monoclinic AuGaSe2 [Cc, no. 9]
functional: r2SCAN with spin-orbit coupling
r2SCAN+SOC band gap: 1.16 eV